crystal & symmetry & system & theory & remark & result \\
\hline
Ir(EtCp)(cod) adsorbed on Ir(211) precovered with 7.7 NH per nm² & - & 1.82 nm² cell, cod: 1,5-cyclooctadiene & rev-vdW-DF2 & an adsorbed state may be short-lived & longest C-C bond length within the adsorbate 1.54 Å; longest Ir-C bond length within the adsorbate 2.30 Å \\
a-In-Zn-O (cation ratio In:Zn = 1:2) & - & Zn atom (neighbours O at 1.95, 1.98 and 1.99 Å; H at 1.67 Å; nearest metal Zn at 3.00 Å; 1.67 Å from the defect) at an O vacancy holding one H (charge +1; as H on metal; the missing O was bonded to 1 In and 3 Zn; nearest metals Zn at 1.9 Å, Zn at 2.0 Å, In at 2.3 Å, Zn at 2.6 Å and Zn at 3.4 Å) & LAK ΔSCF on r2SCAN geometries & not checked against measurements; a learned potential made the glass; without the cell's charged background, about 0.2 eV higher per unit of positive charge & core-level Zn 2p binding-energy shift (relative to its element's mean in the defect-free film) 0.25 eV \\
a Si dangling bond (backed by three C) near the interface of SiO2 on 4H-SiC(11-20) & - & 0.8 Å into the 4H-SiC from interface 1, total charge +1, reaction: Si-H + H in a bond of the channel → bare Si + H2 & r2SCAN + harmonic transition-state theory & one path at one site in one model; the bonds that change differ from those named; the H2 is bound to the site; may include a change elsewhere in the stack; only H's modes are counted; no tunnelling; the same calculation in HSE06 missed its lab check & kinetic isotope effect on the forward rate, hydrogen over deuterium (at 125 °C) 3.7; kinetic isotope effect on the forward rate, hydrogen over deuterium (at 400 °C) 2.3; kinetic isotope effect on the reverse rate, hydrogen over deuterium (at 125 °C) 2.2; kinetic isotope effect on the reverse rate, hydrogen over deuterium (at 400 °C) 2.0 \\
HF-loaded (4.1 per nm²) GaN(10-10) with one NH2 bound to each top Ga and one H bound to each top N & - & removal of one surface atom as NH3(g), 0.99 nm² supercell & r2SCAN+rVV10 & not checked against measurements; an upper bound & removal energy (at the easiest site found, with any ligands taken from the surface) 0.62 eV \\
hydroxylated monoclinic ZrO2(-111), with 4.5 bridging OH per nm² & - & reaction O-H* + MgCp2 → O-Mg(C5H5)* + CpH (first ligand exchange), cell area 1.33 nm² & r2SCAN+rVV10 & - & zero-point correction to the transition-state energy (relative to the separated reactants) -0.14 eV; zero-point correction to the reaction energy (from the separated reactants to the separated products) -0.03 eV \\
gaseous Ni(PF3)2 & - & name: bis(trifluorophosphine)nickel & B2GP-PLYP-D3(BJ)//ωB97X-D3(BJ) & not checked against measurements; the double hybrid and the other functionals disagree; spin-contaminated; this method's vertical and adiabatic electronic energies are in an impossible order, so at least one is poor & adiabatic electron affinity -0.36 eV \\
rutile GeO2 & P42/mnm & F on O's site next to N on O's site, charge +1, spin 1/2, about C2v symmetry, nucleus: O with 3 Ge at 1.89 to 1.90 Å, 2.65 Å from the atom with the most spin, mean of 4 alike & HSE06 & - & principal ¹⁷O hyperfine value (smallest in size) -2.43 MHz; principal ¹⁷O hyperfine value (middle in size) -2.87 MHz; principal ¹⁷O hyperfine value (largest in size) -14.5 MHz; core-polarization part of the isotropic ¹⁷O hyperfine coupling 2.72 MHz \\
amorphous indium gallium zinc oxide with an atomic ratio of In:Ga:Zn = 3:1:1 & - & O atom (bonded to 3 In and 1 Zn; 3.61 Å from the defect) at an O vacancy (charge +2; the missing O was bonded to 2 In, 1 Ga and 1 Zn; nearest metals Zn at 2.3 Å, In at 2.5 Å, In at 2.7 Å, Ga at 2.9 Å and In at 3.1 Å) & LAK on r2SCAN geometries & such values missed their lab check; a learned potential made the glass & quadrupole coupling C_Q of ¹⁷O 2.09 MHz \\
Cl2 adsorbed on amine-functionalized monoclinic HfO2(001) with bridging NH2 and bridging OH at 3.8 and 3.8 per nm², respectively & - & molecularly adsorbed at 0.95 per nm² & HSE06-D3//r2SCAN+rVV10 & not checked against measurements; the surface is metastable, as it has a lower form; at best metastable, as a reacted form is lower in r2SCAN+rVV10; a bond of the surface opens & adsorption energy (negative if bound) -0.42 eV \\
the reaction Si2H6* → SiH3SiH2* + H* on Si-terminated tetragonal MoSi2(112) precovered with 16.9 F per nm² & - & 1.24 nm² cell & rev-vdW-DF2 & not checked against measurements; the surface itself rearranges; the layer rearranges into a higher form than its reference, and a lower one may exist; the layer has a lower arrangement that the search missed; may include a further rebuilding of the surface & reaction energy (each species adsorbed separately) 0.60 eV \\
the gas-phase dissociation Fe(cod)⁺ → Fe⁺ + cod & - & cod: 1,5-cyclooctadiene & ωB97M-V//ωB97X-D3(BJ) & not checked against measurements; a ground state's spin is unsure & dissociation energy at 0 K 3.59 eV \\
diamond(100)-2×1, clean, symmetric-dimer model & - & surface C atom (bonded to 3 C, and to C of the adsorbate; 0.2 Å above the adsorbate-free surface's top heavy atom) beside reacted SiMe3(NMe2) (split into C4H12NSi (on C) and CH3 (on C)), adsorbate coverage of 0.99 per nm² & r2SCAN ΔSCF on r2SCAN+rVV10 geometries & its lab check passed, but had no case like this; other products may be lower & core-level C 1s binding energy (from the vacuum level of the adsorbate-free surface, calibrated to one measured line) 290.70 eV; core-level C 1s binding-energy shift (relative to the substrate's own line) -0.25 eV; initial-state part of the C 1s shift (relative to the substrate's own line) -0.20 eV; final-state (screening) part of the C 1s shift (relative to the substrate's own line) -0.05 eV \\
amorphous In-Ga oxide (In:Ga = 2:1) & - & O atom (bonded to 2 In and 2 Ga at 1.90 to 2.30 Å), defect-free, quenched sample 4 & HSE06 on r2SCAN geometries & such values missed their lab check; a learned potential made the glass & quadrupole coupling C_Q of ¹⁷O 2.90 MHz \\
aqueous-phase In–As bond scission in the InAs cluster model In(OH)2(H2O)-AsH2 by CH3COOH & - & with 3 extra explicit water molecules and 1 M etchant, route where the new group first attaches to the metal & ωB97M-V/SMD//B3LYP-D4 & this method missed its lab check; includes the metal's uptake of water; the metal may hold too few waters & electronic energy of the third transition state relative to the separated reactants (In-As breaks) -47.8 kJ/mol \\
F-doped amorphous In-Ga-O (one F_O, In:Ga = 1:1) & - & at the oxygen site bound to gallium at 1.88 and 1.93 Å and to indium at 2.17 Å before defect formation & HSE06 (relaxed in HSE06) & a learned potential made the glass; not checked against measurements; one site in one model; includes a lasting rearrangement of the glass & Fermi level, counted upwards from the conduction band minimum, at which the ion takes two electrons and parts into a neutral O vacancy and a distant ion (charge +1) 0.82 eV \\
ZrCl4 adsorbed on AlN(0001), with OH on three in four of the top Al atoms and H2O on the rest & - & coverage 1.00 per nm², intact & rev-vdW-DF2//r2SCAN+rVV10 & not checked against measurements; partly dissociated, with a bond stretched by over 18%; the slab has an unscreened polarization field; the surface is metastable, as it has a lower form; a bond of the surface opens & adsorption energy (negative if bound) -1.83 eV \\
one Pb atom on a substrate-free 1T-PtS2 single layer with an isolated S vacancy in the upper atomic plane of S & - & - & HSE06+rVV10 on r2SCAN+rVV10 geometries & not checked against measurements; may not be converged; assumes that the spin changes freely & barrier to pass through the sheet from where it lands (from above) 3.03 eV; barrier to pass through the sheet from where it lands (from below) 2.53 eV \\
hexagonal La2O3 & P-3m1 & Y on La's site next to Y on La's site, charge +1, spin 1/2, about Cs symmetry, nucleus: La with 7 O at 2.36 to 2.69 Å, 2.64 Å from the atom with the most spin & DD-PBE0 on HSE06 geometries & - & net spin on the atom (in its Voronoi cell) -0.006 electrons \\
H_i near the SiO2/Al0.25Ga0.75N interface, both polar faces of Al0.25Ga0.75N & - & 3.4 Å into the Al0.25Ga0.75N from interface 1, the metal face, (0001), of Al0.25Ga0.75N against SiO2, bonded to 1 N at charge +1, bonded to 2 Al + 1 Ga at charge -1 & HSE06 & one site in one model; the H stays a proton, with its electrons on the stack's own atoms; its depth differs with its charge; this method missed its lab check & effective correlation energy U (charge 0) -1.43 eV \\
3C-SiC (F-43m) with V on 3.12% of the C sites (1.5×10²¹ cm⁻³) & - & periodic array of neutral dopants, at the undoped r2SCAN lattice, site symmetry 3m, no spin-orbit coupling & LAK on r2SCAN geometries & not checked against measurements; the valence band edge is ill-defined & theoretical mean energy of the minority-spin impurity band in the gap (above the valence band edge) 0.88 eV; theoretical bottom of the minority-spin impurity band in the gap (above the valence band edge) 0.69 eV; theoretical top of the minority-spin impurity band in the gap (above the valence band edge) 1.01 eV; filling of the minority-spin impurity band in the gap 100 %; share on V of the minority-spin impurity band in the gap 42 %; share on V's neighbors of the minority-spin impurity band in the gap 25 % \\
TaP & I41md, tetragonal & unsupported (001) film with a thickness of 0.57 nm, made, 4-atomic-layer asymmetric slab, ordered F adsorption on the Ta-terminated top side at 9 × 10¹⁴ atoms/cm², 300 K, conduction along the low-conductance in-plane <100> axis & PBEsol on rescaled r2SCAN geometries & not checked against measurements; for the clean film: functionals differ widely on its moments & ratio to the clean film's ballistic conductance (along the same crystal direction) 0.535 \\
gaseous SiF2Br & - & name: bromodifluorosilyl radical & binary-encounter-Bethe (BEB) theory on G0W0 levels//ωB97X-D3(BJ) & not checked against measurements & total electron-impact ionization cross section at 70 eV 8.60 Å²; total electron-impact ionization cross section at 100 eV 8.54 Å²; total electron-impact ionization cross section at 200 eV 7.03 Å²; total electron-impact ionization cross section at 500 eV 4.27 Å²; total electron-impact ionization cross section at 1000 eV 2.63 Å² \\
cubic Y2O3 & Ia-3 & Al on Y's site next to interstitial O, charge +2, C1 symmetry, local vibrational mode: the highest of 3 & r²SCAN & its lab check passed, but had no case like this & harmonic wavenumber 899 cm-1; harmonic wavenumber (¹⁸O in place of ¹⁶O at the defect's O) 872 cm-1 \\
bare (100) face of TiN & - & C atom (in C3H9Si; bonded to 3 H and Si; one of 3 alike) of the adsorbed product of the step SiMe3(NHSiMe3) → SiMe3* + NHSiMe3*, adsorbate coverage of 0.86 per nm² & r2SCAN on r2SCAN+rVV10 geometries & the program warned about the relaxation's electronic state; the product may have lower forms & Bader charge of C (ground state) -0.76 e; range of the initial-state C 1s shifts over the like atoms (highest less lowest) 0.15 eV \\